1. vacant O site near the interface of SiO2 on 4H-SiC (0001) and (000-1), 3.1 Å into a-SiO2 from interface 1, SiO2/4H-SiC(0001) (Si face): HSE (remark: one site in one model; a metastable level; this method missed its lab check) thermodynamic transition level ε(+2/+1) relative to the 4H-SiC valence band maximum 1.15 eV, thermodynamic transition level ε(+1/0) relative to the 4H-SiC valence band maximum 0.11 eV
2. near-interface hydrogen interstitial in Al2O3/4H-SiC(0001), 0.2 Å into the amorphous Al2O3 from interface 2, the C face, (000-1), of 4H-SiC against Al2O3, bonded to 1 C at charge +1, bonded to 1 C at charge -1: r²SCAN (remark: one site in one model; includes a wider rearrangement of the stack; not converged with the cell's size; the same calculation in HSE06 missed its lab check) thermodynamic transition level ε(+1/-1) relative to the 4H-SiC valence band maximum 0.05 eV